Calculated properties

With RPBE//rev-vdW-DF2, we obtain for the reaction N2H4* → NH2NH* + H* on Mo(110) precovered with 7.1 NH per nm² (1.12 nm² cell) (remark: the layer has a lower arrangement that the search missed; the layer rearranges into a higher form than its reference, and a lower one may exist; the search may have missed a lower arrangement of the layer; any barrier to entering the layer is left out) a transition-state level on the energy profile, with the gas-phase reactant as zero of 0.59 eV.
With rev-vdW-DF2, we obtain for the reaction H2* → 2 H* on Ru(10-15) precovered with 5.9 C2H5 per nm² (1.35 nm² cell) (remark: this method missed its lab check on clean surfaces' barriers; the barrier may be too high, as the path starts above the reactants' lowest state; counts from the reactant's rearranged layer; the top may be too high, as its layer is in a higher form than the reactant's; the search may have missed a lower arrangement of the layer) a transition-state level on the energy profile, with the gas-phase reactant as zero of 0.34 eV and a change in transition-state energy from the clean surface, with both energies relative to the gas of 0.84 eV.
With r²SCAN+rVV10//rev-vdW-DF2, we obtain for C₂H₂* → 2 CH* on N-precovered Rh(111) (4.0 N/nm²) (slab area 1.01 × 10⁻¹⁴ cm² per cell) (remark: the same calculation in rev-vdW-DF2 missed its lab check on clean surfaces' barriers; the saddle has no imaginary mode on a rigid slab; any barrier to entering the layer is left out; DFT didn't follow the whole path; the slab's lower magnetic state isn't used) a transition-state level on the energy profile, with the gas-phase reactant as zero of -2.19 eV.